Computed values

monoclinic AsIn3Sb2 (space group Cm), neutral arsenic-on-antimony antisite defect (As(Sb)), +2.25% biaxial strain in the (001) plane, 30-atom supercell / PBE (remark: doubtful: the k-points may have missed a band edge, or a crossing of bands) / computed HOMO-LUMO gap: 0.050 eV
monoclinic Al2B5N8Sc (space group Cm) / PBEsol / reciprocal of the direction-averaged inverse hole effective mass: 2.450 m₀
wurtzite GaSb / MACE-MPA-0 (machine-learned potential) / volume: 29.7 Å³ per atom
LaYTaNbO8 (space group C2) / MACE-MPA-0 (machine-learned potential) / transverse elastic wave velocity in the polycrystal: 2.917 km s⁻¹ / θD from elastic constants: 408.5 K
orthorhombic AsNb2P(010) slab (space group Imm2), 15.3 Å slab / WC (remark: doubtful: it includes the strain energy of another functional's geometry) / γ_surf: 2.75 J/m2
tetragonal InKTe2(101) slab (space group I4/mcm), 11.4 Å slab / rSCAN / valence band maximum below the vacuum level: 5.07 eV
rhombohedral GeN2Zn(11-20) slab (space group R3m), 4.8 Å slab / PBEsol / γ_surf: 1.50 J/m2
monoclinic AlO3Sc(001) slab (space group C2/m), 19.2 Å slab / PBEsol / valence band maximum below the vacuum level: 6.11 eV
rhombohedral F4KLu (space group R-3m) / HSE06@PBE / computed widest band gap in the vicinity of the Fermi level: 9.562 eV / computed HOMO-LUMO gap: 9.562 eV
monoclinic Mg4S3Te3Zn2 (space group Cm) / vdW-DF-C09 / CBM effective mass: 0.21 m₀
hexagonal BiHg2K2Sb (space group P-6m2), silver incorporated on the mercury sublattice (Ag(Hg)) (next to 3 Sb), 1/8 substitution / PBEsol / substitution energy E_sub: 0.55 eV
In6S5Te, 2D form / HSE06 (remark: doubtful: it includes the strain energy of another functional's geometry) / mixing energy relative to isostructural InTe and InS sheets: 8.252 meV per atom
monoclinic HfS6Zr (space group Pm) / LDA / formation enthalpy: -1.42 eV per atom
WC-type TaC (space group P-6m2), (11-20) surface, 7.6 Å film / PBEsol / vacuum work function: 4.05 eV; vs experiment: TaC (Fm-3m): work function 3.8 eV
hexagonal LaY (space group P-6m2) / PBEsol / unit-cell edge length a: 3.619 angstrom / cell parameter along the c axis: 5.787 angstrom / volumetric mass density: 5.762 g/cm3 / average nearest-neighbour interatomic distance: 3.569 angstrom / average distance between La and its 12 nearest neighbours: 3.594 angstrom
CSi7 (space group Cm), (010) surface, 3.6 Å film / PBEsol / EA: 4.42 eV
tetragonal CsGa9Rb2 (space group I-4m2) / rSCAN (remark: doubtful: the k-points may have missed a band edge, or a crossing of bands) / computed E_gap: 0.32 eV
monoclinic Ag3O4(010) slab (space group P21/c), 4.6 Å slab / MACE-MPA-0 (machine-learned potential) / γ_surf: 0.74 J/m2
rhombohedral CdTe2Zn(11-20) slab (space group R3m), 4.4 Å slab / RPBE (remark: doubtful: it includes the strain energy of another functional's geometry) / γ_surf: 0.13 J/m2
TaSn2S5Se, neutral Sn vacancy in a sheet, 36-atom cell / PBEsol / thickness between the outermost atoms: 3.344 angstrom / avg. 1NN radial relaxation around the defect (+ outward, − inward): 0.168 angstrom / largest host-atom relaxation distance: 0.515 angstrom
SnGeSi4 (space group Imm2) / LDA / reciprocal of the direction-averaged inverse hole effective mass: 0.158 m₀
tetragonal AlCu(101) slab (space group P4/mmm), 10.7 Å slab / PBEsol / average nearest-neighbour interatomic distance: 2.559 angstrom / distance between the top and bottom atomic planes of the slab: 8.746 angstrom / shortest interatomic distance: 2.546 angstrom
orthorhombic CdO3Zn2 (space group Cmc21) / PBEsol+U / reciprocal of the direction-averaged inverse hole effective mass: 0.310 m₀
monoclinic Al2As2Ga3P3 (space group Cm), sulfur incorporated on the arsenic sublattice (S(As)) (next to 3 Al and 1 Ga), 1/6 substitution / PBE / unit-cell edge length a: 13.19 angstrom / cell length b: 3.935 angstrom / cell parameter along the c axis: 9.665 angstrom / mean dopant-site bond length (CN = 4): 2.467 angstrom / per-atom volume change ΔV/V0: -0.581 %